First-principles data

Q: What does PBEsol give for a neutral As vacancy (next to 2 Ga and 2 In) in In$_{7}$GaP$_{6}$As$_{2}$ [Pm] (32-atom cell, from the pure elements)?
A: The formation energy is 2.50 eV.

Q: What does PBEsol give for a neutral O interstitial defect in Y$_{2}$Ir$_{3}$Zn [R$\bar{3}$m] (24-atom cell)?
A: The density of states within about 0.4 eV of the Fermi level is 0.665 states/eV per atom.

Q: What does LDA give for a (10$\bar{1}$0)-oriented surface of Pd$_{6}$SnTe$_{2}$ [P$\bar{6}$2m] (19.3 Å film) (remark: doubtful: it includes the strain energy of another functional's geometry)?
A: The surface energy is 1.06 J/m2.

Task: estimate the PBEsol result for a neutral O vacancy (site 1 of 2) in Ba$_{2}$CuBiO$_{6}$ [I4/mmm] (40-atom cell) (remark: doubtful).
Answer: net spin moment of the cell 0.370 μB and largest spin moment on one atom 0.153 μB

Task: estimate the MACE-MPA-0 (machine-learned potential) result for a (11$\bar{2}$0)-oriented surface of Fe$_{3}$CoNi$_{3}$ [R3m] (3.7 Å film).
Answer: surface energy 2.25 J/m2

Task: estimate the r²SCAN result for a neutral H interstitial defect in rutile IrO$_{2}$ (24-atom cell).
Answer: density of states within about 0.4 eV of the Fermi level 0.440 states/eV per atom

Task: estimate the HSEsol result for a neutral C interstitial defect in Mg$_{4}$Au$_{3}$Bi [R$\bar{3}$m] (32-atom cell).
Answer: density of states within about 0.4 eV of the Fermi level 0.224 states/eV per atom

Q: What does HSE06+D3(BJ) give for VOBr2I [C2/m]?
A: The computed band gap is 1.10 eV.

Q: What does HSE06 give for substitutional Nb on the Pb site in pyrite-type PbO$_{2}$ (1 in 16) (remark: doubtful: it includes the strain energy of another functional's geometry)?
A: The substitution energy is -7.26 eV.

Task: estimate the PBEsol result for a (1 0 0)-oriented surface of BaSr$_{8}$Ca$_{4}$ [I4/m] (7.4 Å film).
Answer: surface energy 0.47 J/m2

Q: What does HISS give for a (11$\bar{2}$0)-oriented surface of TiIr$_{2}$RhAl$_{4}$ [R$\bar{3}$m] (4.3 Å film) (remark: not the ground state)?
A: The computed band gap is 0.00 eV.

Task: estimate the HSE06 result for a (0 1 0)-oriented surface of TeO$_{2}$ [Fdd2] (13.2 Å film).
Answer: ionization energy 6.76 eV

Q: What does PBEsol give for IrRh$_{2}$Co$_{4}$ [C2/m]?
A: The formation energy is 0.07 eV/atom.

Task: estimate the SOGGA result for substitutional Bi on the Sn site in SrSnO$_{3}$ [Cmcm] (1 in 6) (remark: doubtful: the moment doesn't fit the electron count, so bands are partly filled on this k-mesh).
Answer: net spin moment of the cell 0.777 μB and largest spin moment on one atom 0.137 μB

Task: estimate the HSEsol result for a (1 0 1)-oriented surface of CaLa$_{2}$Cu$_{2}$O$_{6}$ [I4/mmm] (11.1 Å film) (remark: doubtful: it includes the strain energy of another functional's geometry).
Answer: surface energy 1.00 J/m2

Q: What does r²SCAN+SOC give for the (11-20) surface of MoN2 [P-6m2] (14.4 Å film)?
A: The computed band gap is 0.00 eV.